monoclinic HfO2 (space group P21/c), Sc on Hf's site next to interstitial H, charge -1, spin 1/2, about C1 symmetry, nucleus: Hf with 7 O at 2.04 to 2.26 Å, 5.79 Å from the atom with the most spin
functional: PBEsol on HSE06 geometries
remark: hardly checked against measurements for such a metal; this charge is never the stable one; the orbital term is left out, and may be large; the isotropic part lacks core polarization
¹⁷⁷Hf isotropic hyperfine parameter a_iso: 23.2 MHz
axial part (A∥ − A_iso)/2 of the ¹⁷⁷Hf hyperfine tensor: -0.55 MHz

GeS2 in the amorphous state, reaction Ge-S + H2 → Ge-H + H-S of one molecule with one Ge-S bond, local geometry of one site selected for a low transition state: Ge–S 2.25 Å, Ge–S–Ge 104°, 4 S nearest neighbours at the attacked Ge, 2 Ge at the leaving S
functional: transition-state theory on r2SCAN+rVV10
remark: not checked against measurements; a learned potential made the glass; other bonds change too; the highest of 2 saddles; the molecule is no longer intact at the start; rough, as the saddle's unstable mode wasn't resolved; a higher saddle may lie on the way; no tunnelling or back reaction
common logarithm of the preexponential factor A in s⁻¹ (T = 25 °C, zero-point contribution included): 8.7
log10(k/s⁻¹) at 400 °C, with the molecule already next to the bond: 2.7
common logarithm of the preexponential factor A in s⁻¹ (T = 400 °C, zero-point contribution included): 8.7
log10(k/s⁻¹) at 900 °C, with the molecule already next to the bond: 5.2
common logarithm of the preexponential factor A in s⁻¹ (T = 900 °C, zero-point contribution included): 8.6

HfF4(-111) slab, reaction Hf(hfac)2* + 2 F* → Hf vacancy + HfF2(hfac)2(g) at a top Hf atom (originally bonded to 6 F), 1.78 nm² surface cell
functional: r2SCAN+rVV10
remark: not checked against measurements
etch product desorption energy: 3.45 eV

amorphous phase of In-Ga-Zn-O with 3:1:1 cation stoichiometry, O atom (bonded to 3 In and 1 Zn; 2.98 Å from the defect) at an O vacancy holding one H (charge +1; as H on metal; the missing O was bonded to 1 In and 2 Ga; nearest metals Ga at 1.9 Å, Ga at 2.2 Å, In at 2.8 Å, In at 3.4 Å and In at 3.5 Å)
functional: HSE06 on r2SCAN geometries
remark: such values missed their lab check; a learned potential made the glass
¹⁷O quadrupole coupling constant (C_Q): 4.03 MHz